{"formula": "AlRuZrSc", "sg": "P4mm", "xc": "DFT (r2SCAN)", "interband ε2 (3 eV)": 19, "interband ε2 (5 eV)": 9.4}
{"formula": "AgMn₂Zr₃", "sg": "P4/mmm", "xc": "DFT (r2SCAN)", "interband ε2 (3 eV)": 11, "interband ε2 (5 eV)": 6.6}
{"formula": "Zr3C2", "sg": "C2/m", "xc": "DFT (r2SCAN)", "interband ε2 (3 eV)": 9.3, "interband ε2 (5 eV)": 9.2}
{"formula": "Ir₂ErSi₂", "sg": "I4/mmm", "xc": "DFT (r2SCAN)", "interband ε2 (0.5 eV)": 20, "interband ε2 (0.75 eV)": 22, "interband ε2 (1 eV)": 22, "interband ε2 (1.25 eV)": 26, "interband ε2 (1.5 eV)": 18, "interband ε2 (2 eV)": 15}